Crystal & Symmetry & System & experimental value & Method & Result \\
\hline
Ba$_3$Sb$_2$ & P$\bar{3}$m1 & - & - & r2SCAN+rVV10 & Ba c-axis RMS displacement at 298 K 0.145 Å; rms displacement of Ba perpendicular to c at 298 K 0.134 Å; Sb c-axis RMS displacement at 298 K 0.121 Å; rms displacement of Sb perpendicular to c at 298 K 0.120 Å \\
Mn$_2$AlCr$_3$S$_8$ & R$\bar{3}$m & - & - & r2SCAN & mass-specific isochoric heat capacity at 298 K 0.558 J g⁻¹ K⁻¹ \\
Ba$_2$PrRuO$_6$ & C2/m & - & - & r2SCAN & Ru rms displacement from equilibrium along a, ⟨u_a²⟩^(1/2), at 298 K 0.058 Å; rms displacement of Ru along the b axis at 298 K 0.056 Å; Ru c-axis RMS displacement at 298 K 0.056 Å; O rms displacement from equilibrium along a, ⟨u_a²⟩^(1/2), at 298 K 0.109 Å; rms displacement of O along the b axis at 298 K 0.115 Å; O c-axis RMS displacement at 298 K 0.107 Å \\
melilite-type Y$_2$Be$_2$SiO$_7$ & - & - & density = 4280 kg/m³ & r2SCAN & hull distance 0.0 meV atom⁻¹; cohesive energy 6.81 eV atom⁻¹; density ρ 4.42 g/cm³ \\
CaCo$_2$Si$_2$ & I4/mmm & - & - & r2SCAN & relative volume increase due to zero-point motion 0.61 % of volume; volume V at room temperature 14.94 Å³ per atom; density ρ at room temperature 4.76 g/cm³; static-lattice bulk modulus 117 GPa; B(0 K) 113 GPa; B(300 K) 110 GPa \\
ZnSnF6 & R-3 & - & - & r2SCAN & electronic dielectric constant 2.25; ε$_{ionic}$ 3.69; refractive index 1.50; birefringence Δn 0.012; reflectance R (hν < E$_g$) 0.040; α$_e$ 7.48 Å³ per formula unit \\
6H-Ba$_3$Cr$_2$WO$_9$ & P6$_3$/mmc & - & - & r2SCAN+U & mean on-site interatomic force constant (IFC) for Ba 112 N/m; mean on-site interatomic force constant (IFC) for Cr 344 N/m; mean on-site interatomic force constant (IFC) for W 614 N/m; mean on-site interatomic force constant (IFC) for O 198 N/m \\
Y$_2$RhIrAl & Imm2 & - & - & PBEsol + SOC & plasma frequency along the a axis 4.3 eV; b-axis plasma energy 2.3 eV; c-axis plasma frequency 2.0 eV \\
Cs$_2$KCoF$_6$ & Immm & - & - & r2SCAN+U & single-axis rms displacement u$_{rms}$ (Cs, 298 K) 0.136 Å; single-axis rms displacement u$_{rms}$ (K, 298 K) 0.113 Å; single-axis rms displacement u$_{rms}$ (Co, 298 K) 0.096 Å; single-axis rms displacement u$_{rms}$ (F, 298 K) 0.149 Å \\
Ti$_4$VRh$_3$ & I4/mmm & - & - & r2SCAN & Eliashberg coupling constant λ 0.16; proportion of the total e-ph coupling strength λ carried by the three lowest-lying branches 22 %; SC transition temperature (Tc) 0.00 K; anisotropic T$_c$ 0.00 K; γ (with electron-phonon mass enhancement) 6.9 mJ/(K² mol of formula units); electronic density of states N(E$_F$) for both spin directions 0.32 per eV per atom \\
BaPdTe & I4$_1$md & - & - & r2SCAN+rVV10 and r2SCAN & maximum longitudinal piezoelectric stress coefficient 0.42 C/m2; maximum longitudinal piezoelectric strain coefficient 6.3 pC/N; highest shear-mode piezoelectric charge coefficient 11.7 pC/N; hydrostatic d coefficient magnitude 0.6 pC/N; highest longitudinal piezoelectric coefficient g 41.0 mV m/N; maximum piezoelectric coupling k² for the thickness mode 1.0 % \\
MgGa & I41/a & - & - & r2SCAN & superconducting transition temperature for μ* = 0.10 1.7 K; superconducting transition temperature for μ* = 0.16 0.54 K \\
LiGaSiO4 & R3 & - & - & r2SCAN & maximum longitudinal piezoelectric stress coefficient 0.11 C/m2; maximum longitudinal piezoelectric strain coefficient 0.6 pC/N; highest shear-mode piezoelectric charge coefficient 1.0 pC/N; hydrostatic d coefficient magnitude 0.2 pC/N; highest longitudinal piezoelectric coefficient g 12.0 mV m/N; maximum piezoelectric coupling k² for the thickness mode 0.1 % \\
orthorhombic CsBiNb2O7 (cesium bismuth niobium oxide) & Pmc21, no. 26 & - & - & r2SCAN & highest lattice vibrational frequency 945 cm^-1; mean vibrational frequency 317 cm^-1; T$_D$ derived from the average phonon frequency 608 K; max. phononic bandgap width 80 cm^-1; phonon zero-point energy E$_{ZP}$ 59.0 meV atom⁻¹; mass-specific isochoric heat capacity at 298 K 0.342 J g⁻¹ K⁻¹ \\
AgCrSnSe$_4$ & Imma & at 300 kelvin & - & r2SCAN & phonon thermal conductivity along the a axis 3.0 W m-1 K-1; κ$_{ph}$ ∥ b 3.1 W m-1 K-1; lattice thermal conductivity along the c axis 2.9 W m-1 K-1 \\
YHfSbO$_6$ & P$\bar{3}$1c & conduction-band electrons & - & r2SCAN + SOC & thermoelectric power at 600 K and a carrier density of 1e+18 cm⁻³ -559 μV/K; thermoelectric power at 600 K and a carrier density of 1e+19 cm⁻³ -365 μV/K; thermoelectric power at 600 K and a carrier density of 1e+20 cm⁻³ -200 μV/K; thermoelectric power at 600 K and a carrier density of 1e+21 cm⁻³ -123 μV/K \\